Relaxed structures from a DFT study of these cases:
- an O vacancy with Mg in place of Hf beside it near the interface of amorphous HfO2 on amorphous SiO2
- an O vacancy near the interface of amorphous HfO2 on amorphous SiO2

They can include metastable forms and reference structures, such as a clean host or a free molecule. Learned potentials proposed many of the starting structures, and made any amorphous part.

A periodic cell (Hf39MgO149Si35, charge -1, net moment 1 μB), relaxed in HSE06:
224
Lattice="11 0 0 0 11 0 0 0 24.3671" pbc="T T T"
O 6.995 3.67 0.042
Si 7.952 2.357 0.172
Hf 8.037 7.315 0.181
Hf 3.325 10.772 0.199
O 0.761 8.756 0.537
O 1.23 3.23 0.558
O 6.975 1.247 0.899
Hf 4.31 7.605 0.905
O 9.267 2.781 1.056
Hf 10.566 4.59 1.141
O 1.638 0.255 1.188
O 6.23 7.982 1.218
O 9.008 8.684 1.414
Hf 10.801 10.421 1.381
O 8.725 5.787 1.5
Hf 7.232 10.046 1.485
O 3.947 0.886 1.869
O 3.442 9.274 1.88
O 8.953 0.116 1.954
Hf 2.159 2.042 2.095
O 0.654 5.802 2.272
O 4.154 3.385 2.526
O 3.44 6.686 2.466
Hf 5.615 1.943 2.668
O 0.11 1.279 2.781
O 5.814 10.757 2.911
O 7.351 2.978 2.975
O 0.202 9.118 2.975
Hf 9.214 1.837 3.097
O 9.81 4.062 3.21
Hf 1.638 7.617 3.245
Hf 7.908 4.928 3.284
O 7.522 9.101 3.308
O 1.444 3.349 3.431
Hf 9.338 8.277 3.421
Hf 3.726 10.428 3.521
Hf 4.027 5.082 3.696
O 5.992 5.491 3.673
O 2.475 0.931 3.923
Hf 0.395 4.937 4.297
O 8.366 6.666 4.334
O 8.171 0.552 4.36
O 10.929 7.083 4.371
O 2.763 8.721 4.477
O 5.256 1.611 4.57
O 2.192 5.937 4.575
Hf 6.663 10.062 4.854
Hf 1.122 1.906 5.081
O 10.023 2.224 5.125
O 4.674 10.124 5.243
O 3.854 3.848 5.304
O 9.292 9.074 5.318
O 7.707 4.417 5.414
O 6.142 8.14 5.5
O 4.464 6.272 5.594
O 0.303 0.092 5.791
O 1.255 3.838 5.81
Hf 6.548 6.192 5.75
O 10.193 5.273 5.956
Hf 9.22 0.268 6.076
Hf 9.844 7.254 6.202
Hf 4.138 8.34 6.223
Hf 4.404 2.131 6.305
Hf 9.172 3.566 6.575
Hf 2.722 5.112 6.587
O 2.402 1.61 6.66
O 7.303 10.622 6.672
O 8.418 1.792 7.141
O 8.069 6.804 7.065
O 0.466 7.992 7.12
O 5.923 2.88 7.386
O 2.765 9.65 7.443
Hf 0.802 10.02 7.391
O 4.91 0.531 7.545
O 3.235 6.911 7.577
O 9.759 10.341 7.845
O 3.414 3.661 7.903
O 10.973 3.036 7.979
O 1.214 5.485 7.987
O 5.871 5.737 8.004
O 5.085 8.678 7.984
Hf 6.793 1 8.186
O 8.805 4.321 8.351
Hf 1.836 2.221 8.63
O 0.831 0.475 8.784
Hf 1.671 7.343 8.821
Hf 7.807 6.004 8.946
Hf 5.155 3.974 9.046
Hf 4.075 10.338 9.015
Hf 10.789 4.589 9.257
O 9.772 6.488 9.267
Hf 4.85 7.259 9.415
O 3.333 1.244 9.474
O 0.465 8.919 9.524
O 6.203 10.455 9.576
O 8.391 1.206 9.729
O 5.952 2.236 9.794
O 6.921 7.548 9.837
O 3.196 8.386 9.751
Hf 10.046 10.934 9.792
O 3.929 5.502 10.071
O 1.33 3.517 10.246
O 6.851 4.593 10.183
O 1.055 6.216 10.473
O 9.095 9.28 10.599
Hf 7.683 2.825 10.808
O 9.588 3.764 10.82
Hf 10.438 7.672 10.848
Hf 7.084 9.314 10.947
O 10.862 1.041 11.189
Mg 4.401 1.633 11.238
O 4.053 10.633 11.21
O 5.166 8.321 11.298
Hf 2.603 4.647 11.52
O 9.044 6.669 11.962
Hf 10.61 2.632 12.223
Si 4.231 9.357 12.151
O 6.264 2.043 12.282
O 7.556 10.753 12.254
O 2.908 2.513 12.354
O 0.395 8.012 12.501
O 8.662 2.128 12.62
O 0.864 4.368 12.943
Si 7.392 1.135 13.016
O 3.5 5.691 13.015
O 7.277 8.197 13
O 2.973 8.747 12.961
Si 8.464 7.126 13.364
O 5.26 9.784 13.383
Si 2.225 1.731 13.629
O 2.445 0.118 13.65
O 0.643 1.917 13.756
Si 0.128 7.811 14.053
Si 6.161 8.675 14.125
O 7.788 5.95 14.249
Si 2.381 9.614 14.208
O 9.694 4.233 14.304
Si 4.335 6.003 14.346
O 9.523 7.929 14.301
Si 0.286 4.747 14.431
O 5.318 7.325 14.358
O 7.32 0.93 14.609
O 0.51 6.336 14.618
O 5.168 4.635 14.665
O 0.97 9.012 14.742
O 2.981 2.308 14.929
Si 8.456 4.836 15.209
O 7.034 9.387 15.306
O 3.346 9.483 15.502
O 3.486 6.276 15.724
O 7.292 3.878 15.832
O 0.758 4.038 15.807
Si 7.641 10.853 15.762
Si 5.665 3.958 16.048
O 9.206 10.988 16.21
Si 3.442 2.096 16.441
O 5.015 2.512 16.42
O 9.235 5.501 16.447
O 0.279 1.56 16.807
O 3.085 0.619 16.969
Si 3.336 10.038 17.007
O 6.874 0.276 17.105
Si 0.898 3.058 17.087
Si 4.194 6.241 17.182
O 5.096 4.886 17.267
Si 9.997 0.758 17.415
O 2.492 3.02 17.383
O 5.293 7.399 17.439
O 4.767 9.885 17.652
O 2.368 9.144 17.944
Si 8.965 5.801 18.001
O 7.627 6.627 18.137
O 9.131 1.909 18.19
Si 6.14 10.395 18.217
O 3.06 6.537 18.299
O 0.143 3.559 18.444
O 10.209 6.648 18.54
Si 6.422 7.537 18.587
O 6.96 9.06 18.614
O 10.373 10.686 18.578
O 8.717 4.433 18.808
Si 2.605 7.938 19.011
Si 9.68 3.174 19.052
O 5.916 0.293 19.517
O 1.237 7.681 19.767
Si 10.697 7.31 19.919
O 5.899 7.068 20.047
O 3.688 8.396 20.139
Si 9.889 10.286 20.081
O 9.892 8.681 20.224
O 8.396 10.82 20.363
Si 6.988 0.53 20.685
O 9.644 2.885 20.657
O 7.168 2.115 20.806
O 10.482 6.224 21.101
Si 4.721 7.543 21.058
O 10.874 10.97 21.162
Si 8.336 2.866 21.626
O 3.905 6.285 21.658
O 7.798 4.336 21.995
O 6.354 10.94 22.031
O 5.405 8.482 22.204
Si 0.415 0.352 22.633
O 0.987 1.883 22.586
O 5.187 4.248 22.623
O 1.026 7.505 22.639
Si 10.662 6.577 22.68
O 2.59 4.113 22.766
Si 3.859 5.156 22.843
O 1.703 10.282 22.908
O 8.517 2.051 23.027
Si 6.144 9.69 23
Si 6.668 4.631 23.132
O 9.41 7.422 23.17
Si 1.994 2.787 23.499
Si 1.567 8.703 23.544
O 6.763 6.152 23.56
O 10.774 5.31 23.686
O 10.433 0.053 23.844
O 3.163 8.639 23.849
O 7.5 9.291 23.779
O 3.144 1.76 23.997
O 3.915 5.947 24.237
O 5.272 10.218 24.276

A periodic cell (Hf39MgO149Si35, charge -1, net moment 1 μB), relaxed in HSE06:
224
Lattice="11 0 0 0 11 0 0 0 24.3671" pbc="T T T"
O 6.989 3.666 0.03
Si 7.962 2.366 0.166
Hf 8.027 7.332 0.166
Hf 3.322 10.779 0.209
O 1.197 3.261 0.551
O 0.778 8.78 0.572
O 6.997 1.257 0.91
Hf 4.306 7.61 0.896
O 9.272 2.8 1.052
O 1.654 0.29 1.233
Hf 10.568 4.611 1.158
O 6.223 8.003 1.19
O 9.005 8.698 1.403
Hf 10.826 10.455 1.421
O 8.713 5.82 1.51
Hf 7.251 10.07 1.482
O 3.987 0.903 1.85
O 3.47 9.304 1.864
O 8.973 0.133 1.978
Hf 2.232 2.107 2.058
O 0.652 5.842 2.281
O 4.147 3.394 2.504
O 3.434 6.71 2.465
Hf 5.636 1.957 2.659
O 0.117 1.318 2.848
O 5.832 10.781 2.917
O 7.361 3.004 2.972
O 0.194 9.132 2.994
Hf 9.21 1.863 3.113
O 9.815 4.094 3.212
Hf 1.625 7.632 3.244
Hf 7.904 4.954 3.279
O 7.515 9.109 3.294
O 1.465 3.405 3.395
Hf 9.325 8.281 3.408
Hf 3.743 10.458 3.508
O 5.988 5.506 3.645
Hf 4.027 5.101 3.683
O 2.509 0.976 3.878
Hf 0.393 4.966 4.314
O 8.359 6.679 4.347
O 8.172 0.572 4.369
O 10.923 7.099 4.38
O 2.77 8.754 4.457
O 5.285 1.647 4.562
O 2.195 5.963 4.583
Hf 6.671 10.073 4.857
Hf 1.099 1.923 4.985
O 10.002 2.277 5.138
O 4.68 10.165 5.246
O 3.868 3.868 5.29
O 9.255 9.085 5.298
O 7.696 4.439 5.418
O 6.139 8.154 5.481
O 4.482 6.273 5.58
O 0.268 0.098 5.673
O 1.272 3.844 5.797
Hf 6.557 6.205 5.758
O 10.193 5.3 5.98
Hf 9.19 0.291 6.097
Hf 9.821 7.289 6.204
Hf 4.137 8.357 6.191
Hf 4.428 2.158 6.292
O 2.404 1.62 6.57
Hf 9.154 3.599 6.596
Hf 2.753 5.123 6.574
O 7.279 10.664 6.677
O 8.062 6.824 7.077
O 0.462 8.017 7.099
O 8.43 1.815 7.177
Hf 0.811 10.064 7.261
O 5.928 2.922 7.39
O 2.755 9.651 7.415
O 3.211 6.943 7.501
O 4.877 0.614 7.611
O 9.753 10.22 7.793
O 10.944 3.112 7.946
O 3.443 3.641 7.904
O 1.264 5.487 8.004
O 5.883 5.761 8.033
O 5.078 8.699 7.952
Hf 6.792 1.055 8.246
O 8.807 4.363 8.391
O 0.66 0.606 8.505
Hf 1.798 2.306 8.459
Hf 1.669 7.394 8.755
Hf 7.82 6.063 8.989
Hf 4.074 10.331 9.004
Hf 5.218 3.97 9.113
Hf 10.786 4.639 9.247
O 9.821 6.552 9.253
O 2.996 1.054 9.433
Hf 4.883 7.276 9.392
O 0.492 8.984 9.556
O 6.135 10.491 9.602
O 8.487 1.158 9.717
O 3.193 8.344 9.696
Hf 10.084 10.918 9.71
O 6.144 2.309 9.788
O 6.931 7.637 9.806
O 3.94 5.557 10.065
O 1.318 3.535 10.245
O 6.89 4.68 10.224
O 1.107 6.254 10.471
O 9.103 9.331 10.647
Hf 7.826 2.891 10.827
O 9.735 3.782 10.844
Hf 10.44 7.737 10.853
O 0.313 0.849 11.04
Hf 7.073 9.391 10.969
Mg 2.307 0.698 11.229
O 3.734 10.434 11.201
O 5.146 8.312 11.3
Hf 2.508 4.911 11.452
O 8.992 6.692 11.866
Hf 10.975 2.582 12.036
Si 4.164 9.262 12.189
O 7.396 10.858 12.241
O 9.104 1.82 12.368
O 2.241 2.238 12.418
O 6.792 2.458 12.483
O 0.38 7.923 12.551
O 7.257 8.239 12.939
Si 7.712 1.231 13
O 0.8 4.376 12.977
O 3.431 5.788 13.025
O 2.958 8.646 13.088
Si 8.391 7.099 13.277
O 5.197 9.796 13.363
O 1.973 10.938 13.538
Si 1.826 1.548 13.835
O 0.279 1.913 13.95
O 7.669 5.924 14.115
Si 0.056 7.683 14.096
Si 6.159 8.723 14.084
Si 4.297 6.081 14.348
O 5.322 7.37 14.335
O 9.449 7.84 14.262
Si 2.234 9.512 14.261
O 9.578 4.256 14.408
Si 0.176 4.658 14.466
O 7.686 0.969 14.591
O 5.063 4.676 14.647
O 0.432 6.239 14.698
O 0.905 8.827 14.862
O 2.811 1.925 15.025
Si 8.322 4.91 15.197
O 7.07 9.428 15.227
O 3.203 9.716 15.527
Si 7.75 10.846 15.729
O 7.199 3.915 15.818
O 0.681 3.954 15.84
O 3.522 6.401 15.765
Si 5.581 3.955 15.996
O 4.967 2.482 16.275
O 9.275 10.822 16.307
O 8.944 5.744 16.431
Si 3.434 2.028 16.498
O 0.36 1.448 16.861
O 6.861 0.278 17
Si 0.903 2.986 17.109
Si 3.358 10.064 17.083
Si 4.275 6.259 17.2
O 3.251 0.646 17.293
O 4.987 4.8 17.261
O 2.505 3.037 17.351
O 5.551 7.235 17.401
Si 10.078 0.638 17.463
O 4.837 9.705 17.538
Si 8.965 5.769 18.033
O 2.382 9.184 18.011
Si 6.177 10.342 18.103
O 9.182 1.775 18.215
O 3.219 6.645 18.358
O 0.181 3.449 18.489
O 10.317 6.486 18.521
O 7.059 9.051 18.513
O 8.74 4.296 18.63
O 7.773 6.6 18.642
O 10.476 10.596 18.637
Si 6.512 7.537 18.661
Si 9.694 3.08 19.033
Si 2.627 7.982 19.075
O 5.937 0.224 19.418
O 1.254 7.617 19.762
Si 10.72 7.22 19.897
O 5.821 7.215 20.08
Si 9.904 10.195 20.104
O 9.898 8.585 20.2
O 3.611 8.495 20.268
O 8.405 10.741 20.339
Si 6.989 0.457 20.611
O 9.615 2.871 20.645
O 7.166 2.042 20.762
O 10.506 6.173 21.116
Si 4.661 7.601 21.126
O 10.845 10.891 21.22
Si 8.299 2.826 21.6
O 3.871 6.301 21.669
O 6.322 10.878 21.946
O 7.739 4.293 21.952
O 5.369 8.456 22.317
O 0.975 1.881 22.58
O 5.157 4.253 22.628
Si 0.401 0.349 22.659
Si 10.647 6.59 22.68
O 1 7.538 22.65
O 2.56 4.127 22.757
Si 3.833 5.165 22.845
O 1.705 10.303 22.943
O 8.498 2.038 23.016
Si 6.135 9.707 23.01
Si 6.65 4.62 23.118
O 9.385 7.439 23.138
Si 1.959 2.809 23.497
O 6.777 6.138 23.55
Si 1.559 8.718 23.564
O 10.759 5.346 23.711
O 7.5 9.327 23.78
O 10.438 0.077 23.888
O 3.156 8.646 23.856
O 3.105 1.81 24.057
O 3.896 5.945 24.245
O 5.274 10.294 24.261

A periodic cell (Hf39MgO149Si35, charge -2), relaxed in HSE06:
224
Lattice="11 0 0 0 11 0 0 0 24.3671" pbc="T T T"
O 6.993 3.679 0.032
Si 7.949 2.367 0.175
Hf 8.035 7.318 0.19
Hf 3.332 10.786 0.205
O 1.235 3.239 0.554
O 0.773 8.774 0.551
O 6.973 1.258 0.896
Hf 4.304 7.611 0.912
O 9.264 2.794 1.054
O 1.644 0.28 1.181
Hf 10.556 4.601 1.16
O 6.225 7.982 1.201
O 9.012 8.694 1.403
Hf 10.81 10.446 1.394
O 8.718 5.795 1.504
Hf 7.239 10.064 1.481
O 8.955 0.131 1.945
O 3.955 0.901 1.863
O 3.461 9.297 1.876
Hf 2.171 2.067 2.1
O 0.641 5.824 2.275
O 4.136 3.39 2.52
O 3.431 6.701 2.468
Hf 5.612 1.954 2.684
O 0.107 1.296 2.766
O 5.824 10.772 2.912
O 7.35 2.985 2.976
O 0.197 9.137 2.977
Hf 9.211 1.854 3.102
O 9.807 4.074 3.211
Hf 7.899 4.939 3.321
Hf 1.632 7.635 3.256
O 7.514 9.093 3.283
O 1.441 3.376 3.423
Hf 9.335 8.279 3.414
Hf 3.736 10.448 3.525
Hf 4.009 5.087 3.706
O 5.976 5.481 3.686
O 2.473 0.947 3.911
O 8.165 0.56 4.34
Hf 0.383 4.965 4.309
O 8.378 6.674 4.326
O 10.928 7.109 4.38
O 2.756 8.751 4.468
O 5.222 1.626 4.569
O 2.18 5.958 4.573
Hf 6.677 10.034 4.855
Hf 1.125 1.931 5.073
O 10.023 2.245 5.12
O 4.692 10.12 5.233
O 3.838 3.856 5.301
O 9.252 9.087 5.297
O 7.716 4.428 5.427
O 6.139 8.119 5.491
O 4.435 6.279 5.593
O 0.291 0.103 5.714
O 1.241 3.861 5.805
Hf 6.518 6.169 5.799
O 10.18 5.308 5.96
Hf 9.209 0.289 6.061
Hf 9.817 7.282 6.215
Hf 4.138 8.348 6.231
Hf 4.394 2.142 6.33
Hf 9.213 3.582 6.614
Hf 2.724 5.13 6.605
O 2.381 1.626 6.656
O 7.307 10.632 6.656
O 8.42 1.811 7.131
O 8.042 6.819 7.057
O 0.451 8.043 7.096
Hf 0.82 10.077 7.323
O 5.904 2.868 7.405
O 2.764 9.636 7.418
O 4.907 0.524 7.529
O 3.251 6.92 7.598
O 9.769 10.333 7.79
O 3.399 3.667 7.899
O 10.98 3.113 7.991
O 1.203 5.541 7.956
O 5.848 5.764 7.987
O 5.091 8.689 7.968
Hf 6.788 1.021 8.182
O 8.799 4.342 8.367
O 0.797 0.542 8.673
Hf 1.839 2.272 8.655
Hf 1.648 7.425 8.788
Hf 7.756 6.004 8.944
Hf 4.083 10.339 9.025
Hf 5.116 3.941 9.157
O 9.698 6.549 9.218
Hf 10.786 4.684 9.275
O 3.288 1.186 9.432
Hf 4.826 7.264 9.402
O 0.443 9.007 9.511
O 6.199 10.46 9.558
O 8.424 1.198 9.708
O 3.186 8.434 9.736
Hf 10.078 10.924 9.743
O 6.002 2.194 9.797
O 6.89 7.547 9.844
O 3.924 5.536 10.082
O 6.84 4.585 10.191
O 1.316 3.574 10.297
O 0.928 6.34 10.359
O 9.065 9.307 10.559
Hf 7.727 2.821 10.799
O 9.609 3.791 10.815
Hf 10.41 7.708 10.819
Hf 7.071 9.328 10.931
O 10.98 1.029 11.089
Mg 4.391 1.716 11.206
O 4.072 10.673 11.236
O 5.149 8.348 11.291
Hf 2.837 4.454 11.508
O 9.036 6.66 11.934
Hf 10.737 2.628 12.122
Si 4.23 9.382 12.159
O 6.369 2.088 12.304
O 7.544 10.736 12.264
O 2.859 2.397 12.391
O 0.36 8.023 12.493
O 8.782 2.07 12.555
Si 7.486 1.141 13
O 0.892 4.276 12.996
O 3.577 5.633 13.01
O 7.275 8.177 12.987
O 2.977 8.732 12.957
Si 8.454 7.093 13.34
O 5.251 9.772 13.41
O 2.434 0.061 13.75
Si 2.163 1.657 13.672
O 0.575 1.81 13.745
Si 0.117 7.76 14.039
Si 6.171 8.661 14.118
O 7.773 5.909 14.217
Si 2.381 9.54 14.238
Si 4.372 5.974 14.347
O 9.511 7.873 14.3
O 9.687 4.211 14.354
Si 0.286 4.693 14.443
O 5.341 7.307 14.376
O 7.421 0.936 14.599
O 0.511 6.288 14.598
O 5.203 4.612 14.693
O 0.974 8.931 14.765
O 2.908 2.299 14.954
Si 8.448 4.833 15.217
O 7.056 9.377 15.291
O 3.35 9.392 15.532
O 3.518 6.247 15.731
Si 7.664 10.838 15.746
O 0.748 4.018 15.85
O 7.306 3.865 15.876
Si 5.678 3.931 16.072
O 9.215 10.936 16.25
Si 3.435 2.07 16.44
O 5.007 2.486 16.408
O 9.19 5.561 16.446
O 0.292 1.525 16.826
O 3.107 0.58 16.948
Si 3.34 9.999 17.014
O 6.846 0.266 17.062
Si 0.91 3.024 17.108
Si 4.228 6.224 17.185
O 5.1 4.85 17.298
Si 10.015 0.721 17.432
O 2.502 2.976 17.416
O 5.356 7.361 17.428
O 4.761 9.841 17.686
Si 8.982 5.787 18.016
O 2.354 9.143 17.969
O 9.145 1.866 18.213
Si 6.145 10.386 18.195
O 3.104 6.552 18.307
O 7.672 6.624 18.265
O 0.165 3.513 18.475
O 10.252 6.599 18.552
Si 6.442 7.54 18.607
O 6.982 9.063 18.598
O 10.402 10.655 18.596
O 8.736 4.394 18.781
Si 2.614 7.936 19.026
Si 9.693 3.141 19.061
O 5.941 0.297 19.491
O 1.256 7.644 19.785
Si 10.714 7.28 19.93
O 5.885 7.097 20.061
Si 9.903 10.26 20.092
O 3.677 8.417 20.163
O 9.909 8.654 20.227
O 8.409 10.795 20.368
Si 7.002 0.516 20.671
O 9.651 2.876 20.668
O 7.182 2.101 20.797
O 10.49 6.208 21.12
Si 4.71 7.559 21.076
O 10.88 10.954 21.173
Si 8.337 2.859 21.628
O 3.895 6.295 21.663
O 7.791 4.33 21.98
O 6.351 10.93 22.008
O 5.398 8.485 22.225
Si 0.419 0.353 22.64
O 0.987 1.886 22.584
O 5.185 4.258 22.614
Si 10.659 6.583 22.696
O 1.02 7.517 22.651
O 2.588 4.12 22.761
Si 3.856 5.162 22.846
O 1.709 10.288 22.911
O 8.513 2.051 23.031
Si 6.147 9.698 23.004
Si 6.669 4.638 23.122
O 9.404 7.429 23.17
Si 1.996 2.792 23.498
O 6.772 6.16 23.54
Si 1.571 8.713 23.554
O 10.772 5.319 23.701
O 10.435 0.058 23.847
O 7.504 9.302 23.776
O 3.167 8.643 23.852
O 3.154 1.769 23.977
O 3.917 5.949 24.24
O 5.279 10.243 24.27

A periodic cell (Hf39MgO149Si35, charge +2), relaxed in HSE06:
224
Lattice="11 0 0 0 11 0 0 0 24.3671" pbc="T T T"
O 6.978 3.659 0.091
Hf 7.987 7.353 0.088
Si 7.95 2.352 0.169
Hf 3.231 10.734 0.253
O 0.702 8.663 0.448
O 1.16 3.259 0.634
O 6.991 1.228 0.928
Hf 4.277 7.562 0.939
O 9.268 2.792 1.06
Hf 10.523 4.628 1.088
O 6.186 8.01 1.244
Hf 10.745 10.268 1.234
O 1.529 0.235 1.294
O 8.69 5.793 1.415
O 8.989 8.689 1.39
Hf 7.228 10.056 1.475
O 3.895 0.832 1.92
O 9.026 0.126 1.959
O 3.308 9.202 1.969
Hf 2.146 2.052 2.123
O 0.601 5.812 2.334
O 4.112 3.328 2.531
O 3.384 6.641 2.534
Hf 5.616 1.915 2.623
O 0.207 9.08 2.934
O 5.788 10.744 2.912
O 0.199 1.523 2.996
O 7.337 2.968 2.953
Hf 9.24 1.868 3.07
Hf 7.83 4.938 3.105
O 9.763 4.104 3.196
Hf 1.669 7.671 3.294
O 7.548 9.164 3.319
Hf 9.322 8.27 3.401
Hf 3.716 10.414 3.543
O 5.919 5.47 3.603
O 1.593 3.456 3.68
Hf 3.959 5.009 3.693
O 2.523 0.944 3.979
Hf 0.329 4.993 4.247
O 8.293 6.643 4.204
O 8.198 0.597 4.365
O 10.938 7.118 4.413
O 5.353 1.605 4.565
O 2.763 8.716 4.595
O 2.162 5.872 4.732
Hf 6.671 10.144 4.839
Hf 1.103 1.877 5.044
O 10.013 2.337 5.168
O 7.592 4.429 5.342
O 9.28 9.045 5.313
O 4.668 10.176 5.297
O 3.833 3.826 5.372
O 6.165 8.213 5.494
O 0.273 0.102 5.647
O 4.505 6.299 5.604
Hf 6.602 6.253 5.621
O 10.182 5.282 5.92
Hf 9.208 0.324 6.094
O 1.185 3.723 6.247
Hf 9.938 7.342 6.223
Hf 4.469 2.074 6.266
Hf 4.22 8.367 6.256
Hf 9.014 3.644 6.437
Hf 2.888 5.205 6.645
O 2.452 1.484 6.684
O 7.331 10.667 6.681
O 8.133 6.777 6.994
O 0.528 8.195 7.085
O 8.482 1.849 7.19
O 5.992 2.853 7.349
Hf 0.903 10.246 7.299
O 0.408 3.323 7.406
O 4.908 0.556 7.634
O 2.759 9.516 7.633
O 3.418 6.891 7.688
O 9.898 10.343 7.781
O 1.282 5.699 7.904
O 3.529 3.675 7.953
O 5.965 5.704 8.014
O 5.137 8.688 8.05
Hf 6.841 0.993 8.256
O 9.07 4.323 8.336
O 0.842 0.677 8.728
Hf 2.134 2.22 8.658
Hf 1.748 7.602 8.712
Hf 7.912 6.089 8.919
Hf 5.387 3.957 9.011
Hf 10.945 4.771 9.132
Hf 4.198 10.29 9.109
O 9.919 6.574 9.219
Hf 4.931 7.201 9.436
O 8.54 1.115 9.642
O 3.493 1.323 9.642
O 0.507 9.038 9.62
O 6.213 10.463 9.607
O 6.231 2.317 9.815
O 6.978 7.581 9.767
Hf 10.138 10.847 9.794
O 3.259 8.256 9.856
O 7.081 4.645 10.092
O 1.502 3.611 10.172
O 4.095 5.285 10.207
O 1.166 6.315 10.416
Hf 8.103 2.9 10.598
O 9.99 3.733 10.732
O 9.125 9.288 10.693
Hf 10.466 7.729 10.905
Hf 7.113 9.348 11.056
O 10.876 0.933 11.208
O 3.894 10.436 11.208
O 5.213 8.243 11.312
Hf 2.461 5.218 11.545
Mg 4.034 1.339 11.61
O 8.995 6.686 11.827
Hf 0.342 2.653 11.915
O 7.343 10.917 12.143
Si 4.213 9.211 12.193
O 2.386 2.155 12.322
O 7.953 2.422 12.428
O 0.468 7.735 12.556
O 5.444 1.704 12.771
Si 6.932 1.245 13.001
O 1.003 4.494 12.956
O 3.488 5.946 13.021
O 7.306 8.227 12.984
O 2.951 8.662 13.028
Si 8.43 7.056 13.279
O 5.244 9.721 13.367
Si 1.931 1.55 13.808
O 0.385 1.998 13.786
O 2.118 10.962 13.784
O 7.726 5.862 14.086
Si 0.115 7.64 14.125
O 9.508 7.795 14.232
Si 6.202 8.691 14.155
O 9.685 4.247 14.273
Si 2.32 9.464 14.307
Si 4.346 6.079 14.399
O 5.397 7.329 14.411
O 7.359 0.944 14.542
Si 0.263 4.654 14.48
O 5.061 4.641 14.602
O 0.509 6.222 14.759
O 0.931 8.832 14.823
O 2.84 2.206 14.93
Si 8.399 4.806 15.126
O 7.076 9.418 15.291
O 3.348 9.415 15.536
O 7.228 3.845 15.715
Si 7.659 10.913 15.719
O 0.729 3.923 15.83
O 3.491 6.345 15.757
Si 5.614 3.932 15.963
O 9.218 0 16.184
O 4.971 2.482 16.301
Si 3.421 2.044 16.427
O 9.076 5.549 16.381
O 0.322 1.48 16.856
O 3.102 0.57 16.969
Si 3.358 9.993 17.042
O 6.87 0.294 17.067
Si 0.913 2.985 17.138
O 5.08 4.85 17.205
Si 4.212 6.228 17.216
Si 10.004 0.706 17.422
O 2.514 2.98 17.389
O 5.325 7.365 17.483
O 4.797 9.844 17.661
Si 8.926 5.765 17.966
O 2.382 9.112 17.974
O 9.156 1.848 18.223
Si 6.177 10.389 18.186
O 3.09 6.506 18.346
O 7.621 6.579 18.293
O 0.173 3.499 18.489
O 10.203 6.594 18.473
Si 6.436 7.548 18.639
O 7.008 9.06 18.591
O 10.332 10.598 18.562
O 8.731 4.369 18.735
Si 2.589 7.902 19.038
Si 9.691 3.134 19.056
O 5.95 0.276 19.495
O 1.2 7.629 19.741
Si 10.659 7.262 19.856
O 5.882 7.139 20.11
Si 9.873 10.231 20.072
O 3.615 8.378 20.214
O 9.86 8.626 20.222
O 8.409 10.799 20.446
Si 6.986 0.513 20.686
O 9.632 2.892 20.674
O 7.154 2.1 20.822
O 10.436 6.182 21.057
Si 4.681 7.548 21.105
O 10.921 10.92 21.116
Si 8.32 2.858 21.623
O 3.902 6.27 21.728
O 7.772 4.319 22.033
O 6.297 10.95 22.031
O 5.334 8.481 22.287
Si 0.414 0.33 22.581
O 0.972 1.867 22.631
Si 10.647 6.571 22.609
O 1.026 7.484 22.554
O 5.15 4.201 22.688
O 2.556 4.101 22.841
Si 3.838 5.132 22.889
O 1.714 10.274 22.938
O 8.508 2.046 23.041
Si 6.058 9.729 23.014
O 9.403 7.42 23.141
Si 6.637 4.601 23.156
Si 1.564 8.655 23.481
Si 1.931 2.796 23.564
O 6.716 6.13 23.588
O 10.778 5.33 23.66
O 10.403 0 23.769
O 7.431 9.328 23.799
O 3.132 8.605 23.906
O 3.032 1.778 24.191
O 3.898 5.908 24.305
O 5.19 10.268 24.3
